DFT results

According to r2SCAN, cleavage fracture on (011̄2) planes in rhombohedral antimony (Sb) [R3̄m, rhombohedral] (A7 structure, cleaved between atomic layers separated by 2.92 Å) (remark: not checked against measurements; may depend on the slab's thickness) has a relaxed cleavage energy (sum over both faces, 1×1 cell) of 0.599 J m-2.
According to r2SCAN, cleavage fracture on (110) planes in cubic cadmium sulfide (CdS) [F4̄3m, cubic] (both surfaces Cd–S terminated, initial interplanar distance 2.08 Å at the cleavage plane) (remark: not checked against measurements) has a relaxed cleavage energy (sum over both faces, 1×1 cell) of 0.935 J m-2, an ideal work of separation W_sep to create two unrelaxed surfaces of 1.451 J m-2, a peak tensile stress in unrelaxed cleavage of 9.86 GPa, a crack opening at the maximum of the traction–separation curve of 0.56 Å and a rigid decohesion energy per bond crossing the cleavage plane of 1.11 eV.
According to PBEsol on rescaled r2SCAN geometries, (111) cleavage with Co replacing Rh atoms at the fracture plane in cubic rhodium (Rh) [Fm3̄m, cubic] (4.0 Co atoms/nm² (1 per 4 primitive surface cells), charge-neutral supercell, cleaved between atomic layers 2.19 Å apart) (remark: not checked against measurements) has a Griffith work of fracture after relaxation (both fracture surfaces together) of 4.90 J m-2.
At the RPBE on rescaled r2SCAN geometries level, cleavage on the (100) plane of CoSi [P213] (B20 structure, cut between atomic planes 1.28 Å apart, with Co and Si outermost on both sides) (remark: not checked against measurements; may be of another magnetic state) shows a relaxed cleavage energy (sum over both faces, 1×1 cell) of 3.53 J m-2, an ideal work of separation W_sep to create two unrelaxed surfaces of 3.75 J m-2 and a rigid-block cohesive strength estimated at the separation of maximum traction in r2SCAN of 29.9 GPa.
At the PBEsol on rescaled r2SCAN geometries level, cleavage fracture on (211) planes in cubic niobium (Nb) [Im3̄m, cubic] (cut across the 1.35 Å interlayer gap) (remark: not checked against measurements; may be of another magnetic state) shows a relaxed cleavage energy (sum over both faces, 1×1 cell) of 5.28 J m-2, an ideal work of separation W_sep to create two unrelaxed surfaces of 5.60 J m-2 and a rigid-block cohesive strength estimated at the separation of maximum traction in r2SCAN of 28.9 GPa.
At the PBEsol on rescaled r2SCAN geometries level, cleavage fracture on (112̄0) planes in hexagonal tantalum nitride (TaN) [P6̄2m, hexagonal] (ε phase, cleaved between planes 1.58 Å apart, N-terminated on one face and Ta-terminated on the other) (remark: not checked against measurements; may be of another magnetic state; may depend on the slab's thickness; the clean faces are a reconstruction, which may need heat to form) shows a relaxed cleavage energy (sum over both faces, 1×1 cell) of 5.01 J m-2.
At the RPBE on rescaled PBEsol geometries level, cleavage on the (001) plane of FeNi [P4/mmm] (L10 structure, cut between atomic planes 1.77 Å apart, with Ni outermost on one side and Fe on the other) (remark: not checked against measurements) shows a relaxed cleavage energy (sum over both faces, 1×1 cell) of 4.33 J m-2, an ideal work of separation W_sep to create two unrelaxed surfaces of 4.38 J m-2 and a critical cleavage stress σc for rigid separation, estimated at the PBEsol peak-stress opening of 29.9 GPa.
According to RPBE on rescaled r2SCAN geometries, cleavage through a sheet of Sc on Mo sites in the (100) plane of Mo [Im-3m] (2.52 Sc per nm² or 1 per 4 primitive cells of the plane, neutral cell, cut between atomic planes 1.58 Å apart) (remark: not checked against measurements; may be of another magnetic state) has a Griffith work of fracture after relaxation (both fracture surfaces together) of 5.36 J m-2.
According to PBEsol on rescaled r2SCAN geometries, (100) cleavage with Ir replacing Cu atoms at the fracture plane in cubic copper (Cu) [Fm3̄m, cubic] (3.92 Ir atoms/nm² (1 per 4 primitive surface cells), charge-neutral supercell, cleaved between atomic layers 1.79 Å apart) (remark: not checked against measurements) has a Griffith work of fracture after relaxation (both fracture surfaces together) of 4.05 J m-2.
According to HSE06 on r2SCAN geometries, cleavage on the (100) plane of GeO2 [P42/mnm] (rutile-type structure, cut between atomic planes 0.50 Å apart, with O outermost on both sides) (remark: not checked against measurements) has a relaxed cleavage energy (sum over both faces, 1×1 cell) of 2.06 J m-2.
According to PBEsol on rescaled r2SCAN geometries, cleavage fracture on (0001) planes in hexagonal zinc oxide (ZnO) [P6₃mc, hexagonal] (wurtzite structure, non-planar stepped cut through a 6.48 by 6.48 Å in-plane cell, included angle 60°) (remark: not checked against measurements; may depend on the slab's thickness) has a work of cleavage into two relaxed surfaces with the energetically most favourable structure found at the r2SCAN level of 2.84 J m-2.
At the r2SCAN+rVV10 on r2SCAN geometries level, cleavage fracture on (110) planes in tetragonal zirconium trialuminide (ZrAl₃) [I4/mmm, tetragonal] (D0₂₃-type, split-plane cleavage (one plane shared between both sides), Al termination on both faces) (remark: not checked against measurements; r2SCAN probably overstates the clean faces' magnetism) shows a relaxed cleavage energy (sum over both faces, 1×1 cell) of 3.64 J m-2.
According to HSE06 on r2SCAN geometries, cleavage fracture on (111) planes in cubic lead telluride (PbTe) [Fm3̄m, cubic] (stepped fracture surface, lateral cell size 4.62 Å by 8.00 Å) (remark: not checked against measurements; may depend on the slab's thickness) has a work of cleavage into two relaxed surfaces with the energetically most favourable structure found at the r2SCAN level of 0.603 J m-2.
According to RPBE on rescaled r2SCAN geometries, cleavage through a sheet of Mn on Ir sites in the (111) plane of Ir [Fm-3m] (3.91 Mn per nm² or 1 per 4 primitive cells of the plane, neutral cell, cut between atomic planes 2.22 Å apart) (remark: not checked against measurements) has a Griffith work of fracture after relaxation (both fracture surfaces together) of 4.18 J m-2.
According to HSE06 on r2SCAN geometries, cleavage fracture on (101̄1) planes in rhombohedral alumina (Al₂O₃) [R3̄c, rhombohedral] (corundum-type structure, with a stepped cut in a cell of 5.13 × 8.46 Å at 95°) (remark: not checked against measurements) has a work of cleavage into two relaxed surfaces with the energetically most favourable structure found at the r2SCAN level of 4.19 J m-2.
According to r2SCAN+rVV10 on r2SCAN geometries, cleavage on the (100) plane of NiSi2 [Fm-3m] (fluorite-type structure, cut between atomic planes 1.35 Å apart, with Si outermost on one side and Ni on the other) (remark: not checked against measurements) has a relaxed cleavage energy (sum over both faces, 1×1 cell) of 3.97 J m-2, an ideal work of separation W_sep to create two unrelaxed surfaces of 4.42 J m-2 and a rigid-block cohesive strength estimated at the separation of maximum traction in r2SCAN of 27.6 GPa.
At the PBEsol on rescaled r2SCAN geometries level, cleavage fracture on (100) planes in cubic germanium (Ge) [Fd3̄m, cubic] (cleaved between layers 1.42 Å apart, reconstructed surface cell 8.03 × 8.03 Å) (remark: not checked against measurements; may be of another magnetic state) shows a work of cleavage into two relaxed surfaces with the energetically most favourable structure found at the r2SCAN level of 1.917 J m-2.
According to PBEsol, (100) cleavage with Sn replacing Fe atoms at the fracture plane in cubic iron (Fe) [Im3̄m, cubic] (3.22 Sn atoms/nm² (1 per 4 primitive surface cells), charge-neutral supercell, cleaved between atomic layers 1.39 Å apart) (remark: not checked against measurements) has a Griffith work of fracture after relaxation (both fracture surfaces together) of 4.82 J m-2.
At the RPBE on rescaled r2SCAN geometries level, cleavage fracture on (101̄1) planes in hexagonal rhenium (Re) [P6₃/mmc, hexagonal] (cut across the 1.75 Å interlayer gap) (remark: not checked against measurements; in r2SCAN the structure is unstable, or nearly so, even before it's strained) shows a relaxed cleavage energy (sum over both faces, 1×1 cell) of 6.33 J m-2, an ideal work of separation W_sep to create two unrelaxed surfaces of 6.50 J m-2 and a rigid-block cohesive strength estimated at the separation of maximum traction in r2SCAN of 44.3 GPa.
At the RPBE on rescaled r2SCAN geometries level, cleavage fracture on (100) planes in tetragonal iridium oxide (IrO₂) [P4₂/mnm, tetragonal] (rutile-type, interlayer spacing 0.53 Å at the cleavage plane, O as the top layer of each surface) (remark: not checked against measurements; may be of another magnetic state) shows a relaxed cleavage energy (sum over both faces, 1×1 cell) of 3.20 J m-2, an ideal work of separation W_sep to create two unrelaxed surfaces of 3.60 J m-2 and a rigid-block cohesive strength estimated at the separation of maximum traction in r2SCAN of 33.5 GPa.
According to HSE06 on r2SCAN geometries, cleavage on the (111) plane of AlSb [F-43m] (cut between atomic planes 2.67 Å apart, with Al outermost on one side and Sb on the other) (remark: not checked against measurements; the clean faces are a reconstruction, which may need heat to form; may depend on the slab's thickness; may be of another magnetic state) has a relaxed cleavage energy (sum over both faces, 1×1 cell) of 2.08 J m-2.
According to r2SCAN, cleavage on the (100) plane of BeSe [F-43m] (with a stepped cut in a cell of 5.17 × 5.17 Å) (remark: not checked against measurements; may depend on the slab's thickness) has a work of cleavage into two relaxed surfaces with the energetically most favourable structure found at the r2SCAN level of 1.882 J m-2.
According to PBEsol on rescaled r2SCAN geometries, cleavage fracture on (111) planes in cubic boron arsenide (BAs) [F4̄3m, cubic] (complementary B- and As-terminated surfaces, initial interplanar distance 2.07 Å at the cleavage plane) (remark: not checked against measurements; may depend on the slab's thickness) has a relaxed cleavage energy (sum over both faces, 1×1 cell) of 4.22 J m-2 and an ideal work of separation W_sep to create two unrelaxed surfaces of 4.65 J m-2.
According to HSE06 on r2SCAN geometries, cleavage on the (100) plane of KTaO3 [Pm-3m] (cubic perovskite structure, with a stepped cut in a cell of 5.64 × 5.64 Å) (remark: not checked against measurements; may depend on the slab's thickness) has a work of cleavage into two relaxed surfaces with the energetically most favourable structure found at the r2SCAN level of 2.10 J m-2.
At the PBEsol on rescaled r2SCAN geometries level, cleavage fracture on (101̄0) planes in hexagonal Al₃Ir [P6₃/mmc, hexagonal] (Na₃As structure type, cut within an atomic plane whose atoms are divided between the two surfaces, both surfaces Al-terminated) (remark: not checked against measurements) shows a relaxed cleavage energy (sum over both faces, 1×1 cell) of 2.72 J m-2.
According to r2SCAN+rVV10 on r2SCAN geometries, cleavage fracture on (101) planes in tetragonal zirconia (ZrO₂) [P4₂/nmc, tetragonal] (tetragonal phase, oxygen-terminated faces on both sides of a cut between planes 1.17 Å apart) (remark: not checked against measurements) has a relaxed cleavage energy (sum over both faces, 1×1 cell) of 2.97 J m-2, an ideal work of separation W_sep to create two unrelaxed surfaces of 3.22 J m-2 and a rigid-block cohesive strength estimated at the separation of maximum traction in r2SCAN of 26.2 GPa.
At the r2SCAN+rVV10 level, cleavage fracture on (0001) planes in rhombohedral bismuth telluride (Bi₂Te₃) [R3̄m, rhombohedral] (tetradymite structure, cleavage between planes spaced 2.97 Å, Te termination on each face) (remark: not checked against measurements) shows a relaxed cleavage energy (sum over both faces, 1×1 cell) of 0.298 J m-2, an ideal work of separation W_sep to create two unrelaxed surfaces of 0.299 J m-2, a peak tensile stress in unrelaxed cleavage of 1.21 GPa and a crack opening at the maximum of the traction–separation curve of 0.88 Å.